Calculated properties

compound; space group; system; method; remark; result
Ag3NaSe4Si; P-43m, no. 215; -; PET-OMAD-S (machine-learned potential); -; ΔEf -0.3 eV/atom
CsCl-type OSr; -; -; AM05; -; E − E_rocksalt 384.9 meV atom⁻¹
I6KLaTl2; R3, no. 146; -; r2SCAN meta-GGA; -; ΔEf -1.5 eV/atom
BaAl3Si; I4mm; -; PET-MAD-S 1.6 (machine-learned potential); -; "stiffness matrix element C44 52.71 GPa; maximum zone-centre vibrational frequency of the computational cell 329.9 cm⁻¹; Poisson's ratio (Voigt–Reuss–Hill average) 0.240; longitudinal sound speed in the polycrystalline material 5.489 km/s; transverse acoustic velocity vT in polycrystalline form 3.212 km/s; θD from elastic constants 376.9 K"
Al2InN3; P3m1, no. 156; under uniaxial strain of -1% in the [0001] direction; r2SCAN meta-GGA; -; volume 12 Å^3/atom
HfPd6Zn; P4/mmm, no. 123; (001) plane strained biaxially by -0.75%; SevenNet-0 (machine-learned potential); -; lowest zone-centre optic mode frequency (negative when imaginary) 76.61 cm⁻¹
Ba2LaS6Ta; R-3, no. 148; -; GW (G₀W₀@HSE06); -; calculated Eg^dir 2.331 eV
MgTaIr2; P4/mmm; -; TPSS; -; ΔEf -0.5 eV/atom
Sn2Ge5Si; P3m1; +1.5% uniaxial strain along [0001]; HISS; -; volume 25 Å^3/atom
SeSr4Te3; Cmmm, no. 65; -; DFT (PBEsol); without LO-TO splitting; highest optical phonon frequency at Γ 159 cm⁻¹
AsF5Na2; I4mm, no. 107; -; GW (G₀W₀@LDA); -; calculated Eg^dir 8.605 eV
Cu2In2SSe3; C2; -; SCAN; doubtful: it includes the strain energy of another functional's geometry; ΔEf -0.5 eV/atom